(101) surface of α-cristobalite SiO2 with an areal chlorine density of 4.9 nm⁻², Mo(CO)6 adsorbed, 1.63 nm² of surface per supercell by optB88-vdW//r2SCAN+rVV10 (remark: not checked against measurements) → adsorption energy of the intact molecule, negative when bound -0.60 eV
clean Ru(0001) surface, dichlorobis(cyclopentadienyl)hafnium adsorbed on a full inhibitor layer of aniline (bound by aniline → C6H6N* + ½ H2; 1.9 per nm²), less one molecule per cell,, 1.57 nm² of surface per supercell by optB88-vdW//r2SCAN+rVV10 (remark: not checked against measurements) → adsorption energy of the intact molecule, negative when bound -1.39 eV
clean W(110) surface, MoCl5 adsorbed on a full inhibitor layer of trichloro(propyl)silane (bound by Si(nPr)Cl3 → SiC3H7* + 3 Cl*; 1.3 per nm²), less one molecule per cell,, 1.48 nm² of surface per supercell by optB88-vdW//r2SCAN+rVV10 (remark: not checked against measurements; the inhibitors move aside, over an unknown barrier) → adsorption energy of the intact molecule, negative when bound -6.07 eV
a-Si3N4 with 4.3 NH2/nm² and 4.3 NH/nm², methoxo(methyl)bis(methylcyclopentadienyl)hafnium adsorbed on a full inhibitor layer of acetic acid (bound by AcOH + NH2* → C2H3O2* + NH3; 4.3 per nm²), 1.16 nm² of surface per supercell by r2SCAN+rVV10 (remark: not checked against measurements; one patch of a glass that a learned potential made; the slab has a lower form) → adsorption energy of the intact molecule, negative when bound -0.86 eV